Calculated properties

A (0 1 0)-oriented surface of Cd2SnO4 in Pbam, #55 (5.1 Å thin film) was studied in DFT-PBE, where its surface energy γ equals 0.8 J/m².